Calculated properties

formula & system & functional & remark & result \\
\hline
C-type Sc$_{2}$O$_{3}$ & Si–vacancy defect pair (Si$_{\mathrm{Sc}}$–V$_{\mathrm{O}}$) & HSE06 hybrid DFT & - & net spin magnetic moment m$_{s}$ at defect charge +3 0 μB; net spin magnetic moment m$_{s}$ at defect charge +2 1 μB; net spin magnetic moment m$_{s}$ at defect charge +1 0 μB; net spin magnetic moment m$_{s}$ at defect charge -1 0 μB; net spin magnetic moment m$_{s}$ at defect charge -3 0 μB \\
monoclinic ZrO$_{2}$ & F–F defect pair (F$_{\mathrm{O}}$–F$_{\mathrm{i}}$) & HSE06 hybrid DFT & F_O–F_i can rearrange into a lower defect & net spin magnetic moment m$_{s}$ at defect charge +1 1 μB; net spin magnetic moment m$_{s}$ at defect charge 0 0 μB; net spin magnetic moment m$_{s}$ at defect charge -1 1 μB \\